Compound  System  Theory  Remark  Result
amorphous indium zinc oxide with an atomic In:Zn ratio of 1:1  O atom (of a hydroxyl; neighbours In at 2.15 Å (which has 6 O), In at 2.23 Å (5 O), In at 2.43 Å (5 O); H at 0.976 Å; 0.98 Å from the defect) at interstitial H (charge -1; as a hydroxyl; nearest metals In at 2.6 Å, In at 2.6 Å, Zn at 2.7 Å, In at 2.7 Å and Zn at 2.7 Å)  r²SCAN ΔSCF  a learned potential made the glass; the structure isn't a minimum in HSE06; it may ionize in a larger cell; metals trap two of the electrons, and in HSE06 such forms are almost never as stable as charge +1; includes a lasting rearrangement of the glass; without the cell's charged background, about 0.2 eV higher per unit of positive charge  O 1s core-level binding energy shift relative to the O average in the defect-free film 1.69 eV
Mo(110)–amorphous SiO2–Mo(110) junction with O added at an areal density of 1.8 nm⁻²  O atom (bonded to 2 Si at 1.64 to 1.70 Å with an angle of 102°; 3.6 Å from the defect's centre; 3.2 Å into the amorphous SiO2 from the electrode's outer plane) at Cl on O's site (2.0 Å into the amorphous SiO2 from the electrode's outer plane) in a stack  LAK ΔSCF on r²SCAN geometries  atoms' shifts narrowly missed their lab check; one small model of the interface; the stack has a lower, rebuilt form; includes a wider rearrangement of the stack; atoms move off their sites; the shift's zero is unsure by a few tenths of an eV  ΔEB(O 1s) relative to the mean EB 3 to 5.5 Å from the metal in amorphous SiO2 without the defect -1.55 eV